First-principles data

| compound | symmetry | theory | result |
|---|---|---|---|
| tetragonal Cs2BaCeF8 | I-4m2 | r²SCAN shifted to the HSE06 gap | refractive index at long wavelengths 1.57; electronic permittivity 2.45; refractive index at 589 nm 1.59; birefringence at long wavelengths 0.001; birefringence at 589 nm 0.001; Abbe number 36 |
| monoclinic Ag2U3S8 | C2/m | r²SCAN+rVV10 | formation energy -1.22 eV/atom |